Computed values

According to r2SCAN+rVV10, tetragonal FeNi(100) deposited on cuprite Cu2O(110) has a shortest interatomic distance across the interface of 1.93 Å and a dipole-induced potential shift at the interface of -0.19 eV.

According to r2SCAN+rVV10 with HSE06 band edges, Fm-3m TbTe(100) on C2/c LiTa3O8(010) (remark: this method failed a lab check: a barrier's change between two metals on one substrate; 4f levels left out) has a Schottky barrier height for electrons of 0.29 eV and a Schottky barrier height for holes of 4.62 eV.

According to r2SCAN+rVV10, R-3m LiCoO2(0001) on Fm-3m Mg2Sn(111) has a work of separation per unit area of 1.12 J/m2, a shortest interatomic distance across the interface of 2.03 Å and a dipole-induced potential shift at the interface of -3.25 eV.

At the r2SCAN+rVV10 with HSE06 band edges level, Os(0001) on top of calcite-type MgCO3(10−14) shows a Schottky barrier height for electrons of 2.82 eV.

At the DFT-r2SCAN level, the Mn3Pt/a-SiO2 interface (remark: a learned potential made the glass) shows a Φm,eff of 4.334 eV, a Φm of the separated electrode of 4.662 eV and a work of separation W_sep without relaxation of 0.627 J/m2.

According to r2SCAN+rVV10 with HSE06 band edges, a cubic YP(100) contact on monoclinic Ba2ZnO3(001) (remark: this method failed a lab check: a barrier's change between two metals on one substrate) has a Schottky barrier height for electrons of 1.78 eV and a Schottky barrier height for holes of 2.69 eV.

According to r2SCAN+rVV10, cubic CdS(100) on a chalcopyrite CuAlTe2(001) substrate, coincidence cell 3 (remark: not checked against measurements) has a valence-band edge of CdS above that of CuAlTe2 of -1.69 eV and a conduction-band edge of CdS above that of CuAlTe2 of -1.74 eV.

At the r2SCAN+rVV10 level, the Sb(0001)/WS2 monolayer contact shows an ideal work of separation (unrelaxed) of 0.254 J/m2, an equilibrium interlayer distance deq of 3.45 Å, a contact work function of 4.209 eV and a shift of the vacuum level caused by the 2D overlayer of -0.002 eV.

According to r2SCAN+rVV10 with dielectric-dependent hybrid r2SCAN band edges, cubic CdS(110) on a tetragonal CuGaTe2(110) substrate (remark: this method missed its lab check) has a conduction-band edge of CdS above that of CuGaTe2 of -0.49 eV.

At the r2SCAN+rVV10 with HSE06 band edges level, rhombohedral KErTe2(0001) on an orthorhombic OsP2(010) substrate (remark: 4f levels left out) shows a valence-band edge of KErTe2 above that of OsP2 of 1.58 eV and a conduction-band edge of KErTe2 above that of OsP2 of 1.85 eV.

According to dielectric-dependent PBE0, amorphous Si0.8La0.2O1.9 on GaN (remark: a learned potential made the glass) has a theoretical band gap of the dielectric of 8.170 eV.

At the dielectric-dependent PBE0 level, a-Ta2O5/MoS2 monolayer (remark: a learned potential made the glass; this method failed its lab check) shows a theoretical band gap of the dielectric of 5.679 eV.

At the r2SCAN+rVV10 level, rock-salt ThP(100) deposited on cubic RbF(100) shows a shortest interatomic distance across the interface of 2.73 Å and a dipole-induced potential shift at the interface of 3.07 eV.

According to DFT-r2SCAN, c-BN(001) covered by Ni3Si has a specific interface energy γi of 3.33 J/m2.

According to DFT-r2SCAN, Os3Al on amorphous SiO2 (remark: a learned potential made the glass) has a Φm,eff of 4.237 eV and a Φm of the separated electrode of 4.383 eV.

At the a dielectric-dependent hybrid + spin-orbit coupling level, La0.5Bi0.5ScO3/KTaO3 on PbTiO3(001) (remark: this method failed a lab check: barrier for electrons) shows a conduction-band edge of KTaO3 above that of La0.5Bi0.5ScO3 of -1.084 eV.